First-principles data

Compound & Space group & experiment & Method & r2SCAN-calculated ε_inf \\
\hline
cesium lithium yttrium fluoride (Cs2LiYF6) & Fm-3m, No. 225 & - & r2SCAN & 2.34 \\
Bi2OS2 & P4/nmm, No. 129 & - & r2SCAN & 13.52 \\
half-Heusler NaMgP & - & - & r2SCAN & 6.22 \\
lanthanum tungsten nitride (LaWN3) & R3c, No. 161 & - & r2SCAN & 11.50 \\
silver gold sulfide (Ag3Au5S4) & P-1, No. 2 & - & r2SCAN & 8.96 \\
cesium thallium gallium hydride (Cs2TlGaH4) & Amm2, No. 38 & - & r2SCAN & 7.00 \\
paraelectric KH2PO4 & - & electronic permittivity = 2.28 (single crystal, at 500 nm, in the basal plane, square of index near 500 nm, not long-wavelength limit) & r2SCAN & 2.29 \\
NOI & Pnma, No. 62 & - & r2SCAN & 6.81 \\
InSBr & P21/m, No. 11 & - & r2SCAN & 4.65 \\
potassium mercury chloride (K3HgCl3) & Pm-3m, No. 221 & - & r2SCAN & 2.56 \\
stishovite (SiO2) & - & SiO2 (amorphous): electronic permittivity = 2.25 & r2SCAN & 3.23 \\
cubic perovskite AgZnF3 & - & - & r2SCAN & 2.85 \\